Computed values

Be3Hg2ZnTe6 (P3m1, #156); PBEsol; computed E_g (direct): 0.319 eV
ZnSiN2 (R3m, #160), at 5 GPa; DSH; computed E_g (direct): 2.444 eV